[DFT (PBEsol)] Ba2UMnS5O (space group I4mm) (remark: doubtful: the cell and its end members may not have kept one structure): energy of mixing from Ba2UMnO6 and Ba2UMnS6 in the Fm-3m structure = -7.484 meV/atom